Simulation summary

According to r2SCAN+U, monoclinic Zn2VWO6 [P2_1/c] has a magnitude of the V quadrupole coupling constant of 7.44 MHz, a highest V NQR frequency of 1.48 MHz, an electric field gradient Vzz at W of 15.9 ×10²¹ V/m² and a tungsten electric field gradient (EFG) asymmetry parameter of 0.59.